DFT results

At the r2SCAN+rVV10 level, Hf-doped anatase TiO$_{2}$ (1 Hf replacing Ti per 8 f.u.) ((101) film at 0% biaxial strain, space group P-42m) (remark: not checked against measurements) shows a share of O in the valence band edge of 0.97 and a share of Ti in the conduction band edge of 0.97.
According to r2SCAN+rVV10, B1 MgO ((001) film clamped to the lattice of TiN, space group I4/mmm) (remark: not checked against measurements; functionals give different space groups) has a share of O in the valence band edge of 0.98, a share of O in the conduction band edge of 0.51 and a share of Mg in the conduction band edge of 0.49.
According to r2SCAN+rVV10, anatase TiO2 with 4 Ga for Ti and 2 O vacancies in 8 formula units (lowest arrangement found, stress-free, space group P1) (remark: not checked against measurements; the anatase cell is probably only metastable; the anatase cell is partly reconstructed) has a share of O in the valence band edge of 0.94, a share of Ti in the conduction band edge of 0.87, a share of Ga in the conduction band edge of 0.07 and a share of O in the conduction band edge of 0.06.
At the r2SCAN+rVV10 level, an anatase TiO$_{2}$ supercell of 8 formula units with 1 Y substituting for Ti and 1 Cl for O (lowest arrangement found, stress-free, space group Cm) (remark: not checked against measurements; functionals give different space groups) shows a share of O in the valence band edge of 0.93 and a share of Ti in the conduction band edge of 0.96.
At the r2SCAN+rVV10 level, MgO:Be (rock salt, 2 Be_Mg in 16 f.u.) (one quasi-random cell, (001) film clamped to the lattice of VN, space group P1) (remark: not checked against measurements) shows a share of O in the valence band edge of 0.97, a share of O in the conduction band edge of 0.50, a share of Mg in the conduction band edge of 0.38 and a share of Be in the conduction band edge of 0.12.
At the r2SCAN+rVV10 level, rutile-structured TiO$_{2}$ with 1 scandium substituted for titanium and 1 interstitially incorporated lithium per 8 formula units (lowest arrangement found, stress-free, space group P1) (remark: not checked against measurements) shows a share of O in the valence band edge of 0.97 and a share of Ti in the conduction band edge of 0.95.
According to r2SCAN+rVV10, rutile TiO$_{2}$ with 1 Ti replaced by Be and 1 oxygen vacancy in a supercell of 8 formula units (lowest arrangement found, stress-free, space group P1) (remark: not checked against measurements) has a share of O in the valence band edge of 0.96, a share of Ti in the conduction band edge of 0.94 and a share of O in the conduction band edge of 0.06.
According to r2SCAN+rVV10, Ba-alloyed RP Sr$_{2}$TiO$_{4}$ (2 Sr → Ba per 4 f.u.) (lowest arrangement found, stress-free, space group Pmma) (remark: not checked against measurements) has a share of O in the valence band edge of 0.95 and a share of Ti in the conduction band edge of 0.95.
According to r2SCAN+rVV10, (La, Al) co-substituted perovskite SrTiO$_{3}$ (1 La on Sr sites and 1 Al on Ti sites per 4 formula units) (lowest arrangement found, stress-free, space group P2) (remark: not checked against measurements) has a share of O in the valence band edge of 0.97 and a share of Ti in the conduction band edge of 0.96.
At the r2SCAN+rVV10 level, the perovskite modification of SrTiO$_{3}$ ((111) film at -3% biaxial strain, space group C2/m) (remark: not checked against measurements) shows a share of O in the valence band edge of 0.97 and a share of Ti in the conduction band edge of 0.92.
According to r2SCAN+rVV10, Sc/Ta co-substituted anatase TiO$_{2}$ with 4 Sc and 4 Ta on the Ti sublattice per 8 f.u. (lowest arrangement found, stress-free, space group P2/c) (remark: not checked against measurements) has a share of O in the valence band edge of 0.98, a share of Ta in the conduction band edge of 0.57, a share of Sc in the conduction band edge of 0.37 and a share of O in the conduction band edge of 0.06.
According to r2SCAN+rVV10, perovskite SrTiO3 with 1 Ga for Ti and 1 Ta for Ti in 8 formula units (lowest arrangement found, stress-free, space group R3) (remark: not checked against measurements) has a share of O in the valence band edge of 0.98, a share of Ti in the conduction band edge of 0.82 and a share of Ta in the conduction band edge of 0.13.
At the r2SCAN+rVV10 level, TiO$_{2}$:Al,Ta (rutile, 1 Al_Ti + 1 Ta_Ti in 8 f.u.) (lowest arrangement found, (001) film at 0% biaxial strain, space group Cm) (remark: not checked against measurements) shows a share of O in the valence band edge of 0.98, a share of Ti in the conduction band edge of 0.87, a share of O in the conduction band edge of 0.07 and a share of Ta in the conduction band edge of 0.06.
According to r2SCAN+rVV10, rutile TiO$_{2}$ with 3 substitutional Sc_Ti and 1 interstitial Sc in 16 formula units (lowest arrangement found, stress-free, space group P1) (remark: not checked against measurements; the rutile cell can't hold a distortion that may lower it) has a share of O in the valence band edge of 0.98, a share of Ti in the conduction band edge of 0.86, a share of O in the conduction band edge of 0.09 and a share of Sc in the conduction band edge of 0.05.
According to r2SCAN+rVV10, layered perovskite Sr$_{2}$TiO$_{4}$ (Ruddlesden-Popper) with 2 K in place of Sr and 2 Ta in place of Ti for every 4 formula units (lowest arrangement found, stress-free, space group P4mm) (remark: not checked against measurements) has a share of O in the valence band edge of 0.94 and a share of Ta in the conduction band edge of 0.94.
According to r2SCAN+rVV10, rutile-structured TiO$_{2}$ with 2 indium substituted for titanium and 2 interstitially incorporated lithium per 8 formula units (lowest arrangement found, stress-free, space group C2) (remark: not checked against measurements) has a share of O in the valence band edge of 0.98, a share of Ti in the conduction band edge of 0.81, a share of In in the conduction band edge of 0.10 and a share of O in the conduction band edge of 0.08.
At the r2SCAN+rVV10 level, the perovskite modification of SrZrO$_{3}$ ((111) film at 0% biaxial strain, space group Pnma) (remark: not checked against measurements) shows a share of O in the valence band edge of 0.95, a share of Zr in the conduction band edge of 0.85, a share of Sr in the conduction band edge of 0.08 and a share of O in the conduction band edge of 0.07.
At the r2SCAN+rVV10 level, Ruddlesden-Popper Sr3Ti2O7 ((001) film at -3% biaxial strain, space group Ccce) (remark: not checked against measurements) shows a share of O in the valence band edge of 0.97 and a share of Ti in the conduction band edge of 0.95.
At the r2SCAN+rVV10 level, Hf-doped CaTiO$_{3}$ perovskite (3 Hf replacing Ti per 8 f.u.) (one quasi-random cell, stress-free, space group P1) (remark: not checked against measurements) shows a share of O in the valence band edge of 0.94, a share of Ti in the conduction band edge of 0.93 and a share of O in the conduction band edge of 0.06.
At the r2SCAN+rVV10 level, the anatase polymorph of TiO$_{2}$ with 1 O-site vacancy and substitution of 2 Ti by Er per 12 formula units (lowest arrangement found, stress-free, space group P1) (remark: not checked against measurements; 4f levels left out) shows a share of O in the valence band edge of 0.94, a share of Ti in the conduction band edge of 0.92 and a share of O in the conduction band edge of 0.07.
According to r2SCAN+rVV10, rutile-structured TiO$_{2}$ with 1 aluminum substituted for titanium and 1 interstitially incorporated hydrogen per 8 formula units (lowest arrangement found, (001) film at +2% biaxial strain, space group P1) (remark: not checked against measurements) has a share of O in the valence band edge of 0.95, a share of Ti in the valence band edge of 0.05, a share of Ti in the conduction band edge of 0.92 and a share of O in the conduction band edge of 0.07.
At the r2SCAN+rVV10 level, perovskite SrTiO3 with 1 Ba for Sr in 4 formula units ((111) film at 0% biaxial strain, space group Pm) (remark: not checked against measurements; for one orientation of the dopants) shows a share of O in the valence band edge of 0.99, a share of Ti in the conduction band edge of 0.93 and a share of O in the conduction band edge of 0.05.
At the r2SCAN+rVV10 level, a rocksalt-structured MgO/BeO superlattice with (111) interfaces (2 and 1 cation planes in turn, stress-free, space group Pc) (remark: not checked against measurements; the rock-salt cell is probably only metastable; the rock-salt cell is far from its ideal form; functionals give different space groups) shows a share of O in the valence band edge of 0.97, a share of O in the conduction band edge of 0.53, a share of Mg in the conduction band edge of 0.33 and a share of Be in the conduction band edge of 0.14.
According to r2SCAN+rVV10, Te-doped anatase TiO$_{2}$ (4 Te replacing Ti per 8 f.u.) (one quasi-random cell, stress-free, space group P1) (remark: not checked against measurements; the anatase cell is partly reconstructed; functionals give different forms of the anatase cell) has a share of O in the valence band edge of 0.87, a share of Te in the valence band edge of 0.11, a share of Ti in the conduction band edge of 0.93 and a share of O in the conduction band edge of 0.06.
According to r2SCAN+rVV10, anatase TiO2 with 2 Y for Ti and 1 O vacancy in 12 formula units (lowest arrangement found, stress-free, space group P1) (remark: not checked against measurements) has a share of O in the valence band edge of 0.94, a share of Ti in the conduction band edge of 0.92 and a share of O in the conduction band edge of 0.07.
At the r2SCAN+rVV10 level, a perovskite SrTiO$_{3}$ supercell of 8 formula units with 1 Ti replaced by Y and another 1 by Nb (lowest arrangement found, stress-free, space group P1) (remark: not checked against measurements) shows a share of O in the valence band edge of 0.96, a share of Ti in the conduction band edge of 0.72, a share of Nb in the conduction band edge of 0.17 and a share of O in the conduction band edge of 0.09.
At the r2SCAN+rVV10 level, a (100) superlattice of rutile TiO2 and GeO2 (5 and 1 cation planes in turn, stress-free, space group P2/m) (remark: not checked against measurements) shows a share of O in the valence band edge of 0.98, a share of Ti in the conduction band edge of 0.89, a share of O in the conduction band edge of 0.06 and a share of Ge in the conduction band edge of 0.05.
According to r2SCAN+rVV10, Ge-doped anatase TiO$_{2}$ (3 Ge replacing Ti per 8 f.u.) (one quasi-random cell, stress-free, space group P2) (remark: not checked against measurements) has a share of O in the valence band edge of 0.98 and a share of Ti in the conduction band edge of 0.98.
At the r2SCAN+rVV10 level, Hf-doped CaTiO$_{3}$ perovskite (2 Hf replacing Ti per 8 f.u.) (one quasi-random cell, stress-free, space group P21) (remark: not checked against measurements) shows a share of O in the valence band edge of 0.94 and a share of Ti in the conduction band edge of 0.94.
At the r2SCAN+rVV10 level, the rutile modification of TiO$_{2}$ ((101) film strained 25% of the way to the lattice of WO2, space group P1) (remark: not checked against measurements; its symmetry isn't settled) shows a share of O in the valence band edge of 0.96 and a share of Ti in the conduction band edge of 0.96.
According to r2SCAN+rVV10, rutile TiO$_{2}$ with 1 Ti replaced by Mg and 1 oxygen vacancy in a supercell of 8 formula units (lowest arrangement found, (110) film clamped to the lattice of RuO2, space group P1) (remark: not checked against measurements; for one orientation of the dopants) has a share of O in the valence band edge of 0.99, a share of Ti in the conduction band edge of 0.92 and a share of O in the conduction band edge of 0.08.
According to r2SCAN+rVV10, perovskite CaTiO3 with 6 Y for Ca and 6 Al for Ti in 8 formula units (one quasi-random cell, stress-free, space group Pm) (remark: not checked against measurements) has a share of O in the valence band edge of 0.91, a share of Y in the valence band edge of 0.06, a share of Ti in the conduction band edge of 0.83 and a share of O in the conduction band edge of 0.15.